At the GW (G0W0 from r²SCAN) level, MgZn3STe3 [Pmm2] shows a theoretical band gap of 2.4 eV.